Task: estimate the r2SCAN result for C substituting for Al at a mixed (a+c) threading dislocation in aluminum nitride (AlN) in P6₃mc, no. 186 (Burgers vector 1/3⟨11-23⟩, line along [0001], glide plane (1-100), lowest core structure found, one defect per 10.0 Å of line).
Answer: nearest-neighbour distance of C in the bulk, charge state +1 1.57 angstrom and q_Löwdin(C), bulk, defect charge +1 0.46 e